r²SCAN-D4/SMD//B3LYP-D4 gives the aqueous cleavage of the Ge-N bond of GeF3-NH2 (a cluster model of the oxidised surface of a nitride of Ge) by HCl (3 further explicit waters, etchant at 1 mol/L, its parts already together, an alternative to the lowest path found, associative path) (remark: this method missed its lab check) a Gibbs energy of activation at 25 °C taken as the largest increase from the reactants or any preceding minimum of 81.6 kJ/mol.
r²SCAN+rVV10 gives the reaction ZnEt2 → ZnEt* + Et* (dissociative adsorption) on pristine Co(0001) surface (0.84 nm² cell) a change in zero-point energy from the separated reactants to the product of -0.04 eV.
PBEsol on HSE06 geometries predicts that C on O's site next to interstitial Cu in monoclinic HfO2 (P21/c) (charge 0, spin 1/2, on the O site with 4 Hf at a mean 2.20 Å, about C1 symmetry, nucleus: Hf with 6 O at 2.04 to 2.25 Å and 1 C at 2.33 Å, 2.33 Å from the atom with the most spin) (remark: hardly checked against measurements for such a metal; the isotropic part lacks core polarization) has a ¹⁷⁷Hf Fermi contact hyperfine interaction of 73.9 MHz and an axial part (A∥ − A_iso)/2 of the ¹⁷⁷Hf hyperfine tensor of 12.5 MHz.
HSE06 (relaxed in HSE06) + transition-state theory with r²SCAN prefactors gives F at an interstitial site in amorphous In-Ga-Zn oxide (In:Ga:Zn = 1:3:6 at. ratio) (mean over sites) (remark: a learned potential made the glass; not checked against measurements; a lower hop is often missed; one hop doesn't show how mobile it is; leaves out hops that are too fast for the theory, which lowers the mean) a lg of the lowest-barrier F migration-hop rate in s⁻¹, charge -1, at 100 °C of 1.3, a lg of the lowest-barrier F migration-hop rate in s⁻¹, charge -1, at 250 °C of 4.7 and a lg of the lowest-barrier F migration-hop rate in s⁻¹, charge -1, at 400 °C of 6.5.